DFT results

formula & space group & case & method & remark & result \\
\hline
C & Fd-3m & Be on C's site next to Si on C's site, charge -1, spin 1/2, about C3v symmetry, nucleus: Be with 3 C at 1.61 Å and 1 Si at 1.86 Å, part of the defect, 1.86 Å from the atom with the most spin & PBEsol on HSE06 geometries & - & isotropic ⁹Be hyperfine coupling a -17.6 MHz; axial ⁹Be hyperfine coupling b (A∥ = a + 2b) -5.15 MHz; quadrupole coupling eQVzz/h of ⁹Be 1.56 MHz; net spin on the atom (in its Voronoi cell) 0.223 electrons \\
4H-SiC & P63mc & Be on Si's site next to F on C's site, 4H polytype, charge 0, spin 1/2, on the hexagonal site of Si and the quasi-cubic site of C, about C1 symmetry, nucleus: Be with 3 C at 1.79 to 1.80 Å, part of the defect, 3.58 Å from the atom with the most spin & r2SCAN on HSE06 geometries & this charge is never the stable one & isotropic ⁹Be hyperfine coupling a -0.33 MHz; axial ⁹Be hyperfine coupling b (A∥ = a + 2b) -0.36 MHz; quadrupole coupling eQVzz/h of ⁹Be 2.19 MHz; net spin on the atom (in its Voronoi cell) 0.019 electrons \\
h-BN & #194 & Be$_{\mathrm{B}}$-Be$_{\mathrm{B}}$ associate, at the measured lattice, charge +1, spin 3/2, about C1 symmetry, nucleus: Be with 3 N at 1.54 to 1.58 Å, part of the defect, 1.58 Å from the atom with the most spin & r2SCAN on HSE06 geometries & - & isotropic ⁹Be hyperfine coupling a 2.32 MHz; axial ⁹Be hyperfine coupling b (A∥ = a + 2b) -0.57 MHz; quadrupole coupling eQVzz/h of ⁹Be 2.29 MHz; net spin on the atom (in its Voronoi cell) 0.009 electrons \\
monoclinic Ga$_2$O$_3$ & - & Zr$_{\mathrm{Ga}}$-Be$_{\mathrm{Ga}}$ associate, charge +1, spin 1/2, on the Ga site with 4 O at a mean 1.84 Å and the Ga site with 6 O at a mean 2.00 Å, about C1 symmetry, nucleus: Be with 4 O at 1.60 to 1.87 Å, part of the defect, 1.87 Å from the atom with the most spin & HSE06 & - & isotropic ⁹Be hyperfine coupling a 2.75 MHz; axial ⁹Be hyperfine coupling b (A∥ = a + 2b) -1.19 MHz; quadrupole coupling eQVzz/h of ⁹Be 1.00 MHz; field-gradient asymmetry η 0.42; net spin on the atom (in its Voronoi cell) -0.006 electrons; net s spin on the atom (in its PAW sphere) -0.002 electrons \\